DFT results

Calculations on the H + Zr system (two neutral atoms in free space) (lowest-energy state found, classical scattering from the repulsive branch, as a function of c.m. collision energy) with scalar-relativistic MP2 (remark: not checked against measurements) yield a momentum-transfer cross section at 100 eV of 1.11 Å², a momentum-transfer cross section at 300 eV of 0.501 Å², a momentum-transfer cross section at 1000 eV of 0.165 Å² and a momentum-transfer cross section at 3000 eV of 0.0519 Å².
Calculations on the K + Pt system (two neutral atoms in free space) (lowest-energy state found, classical scattering from the repulsive branch, as a function of c.m. collision energy) with scalar-relativistic LDA (remark: not checked against measurements) yield a momentum-transfer cross section at 100 eV of 4.17 Å², a momentum-transfer cross section at 300 eV of 2.67 Å², a momentum-transfer cross section at 1000 eV of 1.49 Å² and a momentum-transfer cross section at 3000 eV of 0.780 Å².
Calculations on an isolated pair of neutral Zr and Au atoms (lowest electronic state found, classical scattering by the repulsive part of the potential, by centre-of-mass energy) with scalar-relativistic CCSD(T) (remark: not checked against measurements) yield a momentum-transfer cross section at 100 eV of 5.16 Å² and a momentum-transfer cross section at 300 eV of 3.40 Å².
With scalar-relativistic ωB97M-V, we obtain for the La + Au system (two neutral atoms in free space) (lowest-energy state found, classical scattering from the repulsive branch, as a function of c.m. collision energy) (remark: not checked against measurements) a momentum-transfer cross section at 100 eV of 5.68 Å², a momentum-transfer cross section at 300 eV of 3.83 Å², a momentum-transfer cross section at 1000 eV of 2.29 Å² and a momentum-transfer cross section at 3000 eV of 1.29 Å².
With scalar-relativistic MP2, we obtain for an isolated pair of neutral Ti and Nb atoms (lowest electronic state found, classical scattering by the repulsive part of the potential, by centre-of-mass energy) (remark: not checked against measurements; less sure, as one determinant describes the pair poorly; far from CCSD(T), as second order isn't enough) a momentum-transfer cross section at 100 eV of 3.69 Å², a momentum-transfer cross section at 300 eV of 2.39 Å², a momentum-transfer cross section at 1000 eV of 1.32 Å² and a momentum-transfer cross section at 3000 eV of 0.657 Å².
With scalar-relativistic PBE0, we obtain for the K + Nb system (two neutral atoms in free space) (lowest-energy state found, classical scattering from the repulsive branch, as a function of c.m. collision energy) (remark: not checked against measurements) a momentum-transfer cross section at 100 eV of 4.16 Å², a momentum-transfer cross section at 300 eV of 2.49 Å², a momentum-transfer cross section at 1000 eV of 1.28 Å² and a momentum-transfer cross section at 3000 eV of 0.614 Å².
With scalar-relativistic Hartree-Fock, we obtain for the P + Pt system (two neutral atoms in free space) (lowest-energy state found, classical scattering from the repulsive branch, as a function of c.m. collision energy) (remark: not checked against measurements) a momentum-transfer cross section at 100 eV of 3.98 Å², a momentum-transfer cross section at 300 eV of 2.54 Å², a momentum-transfer cross section at 1000 eV of 1.35 Å² and a momentum-transfer cross section at 3000 eV of 0.689 Å².
With scalar-relativistic LDA, we obtain for the K + Te system (two neutral atoms in free space) (lowest-energy state found, classical scattering from the repulsive branch, as a function of c.m. collision energy) (remark: not checked against measurements) a momentum-transfer cross section at 100 eV of 4.83 Å², a momentum-transfer cross section at 300 eV of 2.86 Å², a momentum-transfer cross section at 1000 eV of 1.43 Å² and a momentum-transfer cross section at 3000 eV of 0.703 Å².
Calculations on the Zr + Re system (two neutral atoms in free space) (lowest-energy state found, classical scattering from the repulsive branch, as a function of c.m. collision energy) with scalar-relativistic r²SCAN (remark: not checked against measurements) yield a momentum-transfer cross section at 100 eV of 4.70 Å², a momentum-transfer cross section at 300 eV of 3.21 Å², a momentum-transfer cross section at 1000 eV of 1.90 Å² and a momentum-transfer cross section at 3000 eV of 1.06 Å².
With scalar-relativistic CCSD(T), we obtain for the H + In system (two neutral atoms in free space) (lowest-energy state found, classical scattering from the repulsive branch, as a function of c.m. collision energy) (remark: not checked against measurements) a momentum-transfer cross section at 100 eV of 1.11 Å², a momentum-transfer cross section at 300 eV of 0.531 Å², a momentum-transfer cross section at 1000 eV of 0.196 Å² and a momentum-transfer cross section at 3000 eV of 0.0627 Å².
Calculations on an isolated pair of neutral Sc and W atoms (lowest electronic state found, classical scattering by the repulsive part of the potential, by centre-of-mass energy) with scalar-relativistic LDA (remark: not checked against measurements) yield a momentum-transfer cross section at 100 eV of 3.98 Å², a momentum-transfer cross section at 300 eV of 2.58 Å², a momentum-transfer cross section at 1000 eV of 1.46 Å² and a momentum-transfer cross section at 3000 eV of 0.777 Å².
Calculations on a system of two uncharged Os atoms in free space (lowest-energy state found, classical scattering from the repulsive branch, as a function of c.m. collision energy) with scalar-relativistic CCSD(T) (remark: not checked against measurements) yield a momentum-transfer cross section at 100 eV of 5.15 Å².
With scalar-relativistic CCSD(T), we obtain for an isolated pair of neutral K and Hg atoms (lowest electronic state found, classical scattering by the repulsive part of the potential, by centre-of-mass energy) (remark: not checked against measurements; less sure, as one determinant describes the pair poorly) a momentum-transfer cross section at 3000 eV of 0.805 Å².
Calculations on the O + Pb system (two neutral atoms in free space) (lowest-energy state found, classical scattering from the repulsive branch, as a function of c.m. collision energy) with scalar-relativistic ωB97M-V (remark: not checked against measurements) yield a momentum-transfer cross section at 100 eV of 3.35 Å², a momentum-transfer cross section at 300 eV of 2.02 Å², a momentum-transfer cross section at 1000 eV of 1.03 Å² and a momentum-transfer cross section at 3000 eV of 0.496 Å².
Calculations on the B + Sb system (two neutral atoms in free space) (lowest-energy state found, classical scattering from the repulsive branch, as a function of c.m. collision energy) with scalar-relativistic PBE0 (remark: not checked against measurements) yield a momentum-transfer cross section at 100 eV of 2.66 Å², a momentum-transfer cross section at 300 eV of 1.49 Å², a momentum-transfer cross section at 1000 eV of 0.694 Å² and a momentum-transfer cross section at 3000 eV of 0.293 Å².
With scalar-relativistic LDA, we obtain for a system of two uncharged Al atoms in free space (lowest-energy state found, classical scattering from the repulsive branch, as a function of c.m. collision energy) (remark: not checked against measurements) a momentum-transfer cross section at 100 eV of 2.55 Å², a momentum-transfer cross section at 300 eV of 1.38 Å², a momentum-transfer cross section at 1000 eV of 0.603 Å² and a momentum-transfer cross section at 3000 eV of 0.238 Å².